| crystal | case | method | mean internuclear distance r of the bonds taking part in the stretch [angstrom] | Cartesian interatomic force constant along the bond [eV/Å²] |
|---|---|---|---|---|
| α-cristobalite SiO2(101) with 4.9 single silanols per nm² | band of the Hf-O stretch of O bonded to C and Hf (mixed with the O-C stretch of CH3 bonded to O; 2 modes per cell) at the reacting site before the step O-Hf(OMe)3* + H2S → O-Hf(OMe)2(SH)* + MeOH (earlier: Hf(OMe)4 monomer binds at O-H and loses OMe as MeOH), 1.6 nm² cell | r2SCAN+rVV10 | 1.953 | 20.1 |